First-principles data

| Compound | Symmetry | Functional | Result |
|---|---|---|---|
| Bi2ZnTi9 | P4/mmm, #123 | r²SCAN | enthalpy of formation -0.1 eV per atom |
| NpMgCsF6 | Imma, #74 | r²SCAN | energy above the convex hull 68 meV per atom; E_coh 5.09 eV per atom; crystallographic density Dx 5.52 g cm⁻³; formation enthalpy with spin-orbit coupling -3.722 eV per atom |